ZrHfO₄ (Pc, no. 7), gallium dopant on a hafnium site complexed with a magnesium dopant on a hafnium site, atomically ordered alloy / HSE06 (remark: the host may rearrange around Ga_Hf–Mg_Hf(0); the host may rearrange around Mg_Hf(0)) / binding energy (positive if they attract) (Ga_Hf(0) + Mg_Hf(0) → Ga_Hf–Mg_Hf(0)) 1.07 eV
wurtzite GaN (P6₃mc, no. 186), carbon dopant on a nitrogen site complexed with a germanium dopant on a gallium site / HSE06 / binding energy (positive if they attract) (C_N(0) + Ge_Ga(+1) → C_N–Ge_Ga(+1)) 0.35 eV / binding energy (positive if they attract) (C_N(-1) + Ge_Ga(+1) → C_N–Ge_Ga(0)) 0.98 eV
quartz (SiO₂) (P3₂21, no. 154), gallium dopant on a silicon site complexed with interstitial sodium / HSE06 (remark: the host may rearrange around Ga_Si–Na_i(-2); Ga_Si–Na_i(-2) may not be converged; some electrons of Ga_Si–Na_i(-2) may be the host's own; the host may rearrange around Na_i(-1)) / binding energy (positive if they attract) (Ga_Si(-1) + Na_i(-1) → Ga_Si–Na_i(-2)) 0.52 eV
diamond-cubic Ge (Fd3̄m, no. 227), substitutional arsenic dopant complexed with a substitutional nitrogen dopant / r²SCAN / binding energy (positive if they attract) (As_Ge(+1) + N_Ge(-1) → As_Ge–N_Ge(0)) 1.14 eV
zinc-blende SiGe, gallium dopant on a silicon site complexed with interstitial oxygen, atomically ordered alloy / HSE06 / binding energy (positive if they attract) (Ga_Si(-1) + O_i(0) → Ga_Si–O_i(-1)) -0.02 eV
monoclinic ZrO2 (P21/c), Ge on Zr's site next to N on O's site / HSE06 (remark: the host may rearrange around N_O(+3)) / binding energy (positive if they attract) (Ge_Zr(0) + N_O(+3) → Ge_Zr–N_O(+3)) 2.25 eV
monoclinic HfO2 (P21/c), C on O's site next to In on Hf's site / HSE06 (remark: the host may rearrange around C_O–In_Hf(+2)) / binding energy (positive if they attract) (C_O(+3) + In_Hf(-1) → C_O–In_Hf(+2)) 1.22 eV
alpha-Al₂O₃ (R3̄c, no. 167), nitrogen dopant on an oxygen site complexed with an oxygen vacancy / PBE0 / binding energy (positive if they attract) (N_O(+2) + v_O(+2) → N_O–v_O(+4)) -0.21 eV / binding energy (positive if they attract) (N_O(+1) + v_O(+2) → N_O–v_O(+3)) 0.18 eV / binding energy (positive if they attract) (N_O(0) + v_O(+2) → N_O–v_O(+2)) 0.43 eV / binding energy (positive if they attract) (N_O(-1) + v_O(+2) → N_O–v_O(+1)) 1.47 eV / binding energy (positive if they attract) (N_O(-1) + v_O(+1) → N_O–v_O(0)) 0.84 eV / binding energy (positive if they attract) (N_O(-1) + v_O(0) → N_O–v_O(-1)) 0.24 eV
h-BN (P6₃/mmc, no. 194), boron-on-nitrogen antisite complexed with a nitrogen vacancy / PBE0 (remark: B_N–v_N(-1) has rearranged away from the named sites) / binding energy (positive if they attract) (B_N(-1) + v_N(0) → B_N–v_N(-1)) 1.81 eV
diamond cubic Si, substitutional tin dopant complexed with interstitial chlorine / HSE06 / binding energy (positive if they attract) (Fermi level at the conduction band's bottom) -0.12 eV / binding energy (positive if they attract) (between neutral defects) -0.12 eV
wurtzite AlN (P6₃mc, no. 186), scandium dopant on an aluminum site complexed with a nitrogen vacancy / HSE06 / binding energy (positive if they attract) (Sc_Al(0) + v_N(+3) → Sc_Al–v_N(+3)) 0.25 eV / binding energy (positive if they attract) (Sc_Al(0) + v_N(+2) → Sc_Al–v_N(+2)) 0.50 eV / binding energy (positive if they attract) (Sc_Al(0) + v_N(+1) → Sc_Al–v_N(+1)) 0.42 eV / binding energy (positive if they attract) (Sc_Al(0) + v_N(0) → Sc_Al–v_N(0)) 1.03 eV / binding energy (positive if they attract) (Sc_Al(0) + v_N(-1) → Sc_Al–v_N(-1)) 1.57 eV / binding energy (positive if they attract) (Sc_Al(0) + v_N(-2) → Sc_Al–v_N(-2)) 1.83 eV
monoclinic Ga₂O₃, aluminum dopant on a gallium site complexed with a fluorine dopant on an oxygen site / PBE0 / binding energy (positive if they attract) (Al_Ga(0) + F_O(+1) → Al_Ga–F_O(+1)) 0.00 eV
ZnGaInO₄ (P2/m, no. 10), aluminum dopant on a gallium site complexed with a gallium vacancy, atomically ordered alloy / r²SCAN (remark: Al_Ga–v_Ga can rearrange into a lower defect; v_Ga(-2) can rearrange into a lower defect; v_Ga can rearrange into a lower defect) / binding energy (positive if they attract) (Al_Ga(0) + v_Ga(-2) → Al_Ga–v_Ga(-2)) 0.03 eV
B4 ZnO, chlorine dopant on an oxygen site complexed with a magnesium dopant on a zinc site / PBE0 / binding energy (positive if they attract) (Cl_O(+1) + Mg_Zn(0) → Cl_O–Mg_Zn(+1)) -0.11 eV
cuprite (Cu₂O), oxygen vacancy complexed with interstitial hydrogen / HSE06 (remark: the host may rearrange around H_i(-1)) / binding energy (positive if they attract) (v_O(0) + H_i(-1) → v_O–H_i(-1)) 0.63 eV
hexagonal La₂O₃ (P3̄m1, no. 164), silicon dopant on a lanthanum site complexed with a zirconium dopant on a lanthanum site / r²SCAN (remark: the host may rearrange around Si_La–Zr_La(0)) / binding energy (positive if they attract) (Si_La(-1) + Zr_La(+1) → Si_La–Zr_La(0)) 0.77 eV